First-principles data

At the PBEsol level, Ni₆FeMn (P4/mmm, no. 123) (at 5 GPa) shows a net magnetic moment μ of 1.2 μ_B/atom. At the PBE level, V2NbMoO8 (Cmmm) shows a net magnetic moment μ of 0.3 μ_B/atom. According to LDA, NiFeB₂ (Amm2, no. 38) (uniaxial strain ε = -2.4% along [010]) has a net magnetic moment μ of 0.1 μ_B/atom. At the r²SCAN level, Ca3FeN3 (P63/m) (+0.5% biaxial strain in the (0001) plane) shows a net magnetic moment μ of 0.0 μ_B/atom.